{"formula": "amorphous oxide with a metal composition of In:Ga:Zn = 1:2:1", "case": "O atom (bonded to 1 In and 2 Ga; to 1 In, 2 Ga and 1 Zn without the defect; 2.68 Å from the defect) at an O vacancy (charge 0; the missing O was bonded to 2 In, 1 Ga and 1 Zn; nearest metals Zn at 1.7 Å, In at 2.1 Å, In at 2.1 Å, Ga at 2.5 Å and In at 3.3 Å)", "xc": "r2SCAN", "remark": "not checked against measurements; a learned potential made the glass; with the core hole its sign may differ", "initial-state O 1s binding-energy shift (relative to its element's mean in the defect-free film) [eV]": 0.65, "initial-state O 1s binding-energy shift (relative to the same atom without the defect) [eV]": 0.04}
{"formula": "a 2-atom Sb cluster on bare Ge(100), with buckled dimers (p(2×2))", "case": "lowest form found, unreacted with the surface", "xc": "r2SCAN+rVV10", "remark": "this method missed its lab check", "binding energy per atom against free atoms (positive if bound) [eV]": 3.27}
{"formula": "ZnTe", "sg": "F-43m", "case": "Cl on Te's site, net spin 1 μB at charge 0 and 0 μB at charge -1", "xc": "HISS", "remark": "one charge is never the lowest (negative U); one vibration describes it poorly; such values missed their lab check", "Huang Rhys factor (charge 0, from the geometry of charge -1)": 64, "effective phonon energy (charge 0, along the 0/-1 configuration coordinate) [meV]": 11, "effective phonon energy (charge -1, along the 0/-1 configuration coordinate) [meV]": 21, "emission width at 0 K (hole capture at charge -1) [eV]": 0.16}
{"formula": "Ni-Al compound Ni3Al", "sg": "Pm-3m, no. 221", "case": "helium trapped by the aluminum vacancy, He in 12-fold Ni coordination", "xc": "r2SCAN+rVV10 on rescaled r2SCAN geometries", "remark": "not checked against measurements; run without spin, though r2SCAN would give the crystal moments", "binding energy of interstitial He to the vacancy (positive if they attract, without zero-point energy) [eV]": 2.77, "binding energy of interstitial He to the vacancy (positive if they attract, with zero-point energy from r2SCAN) [eV]": 2.75}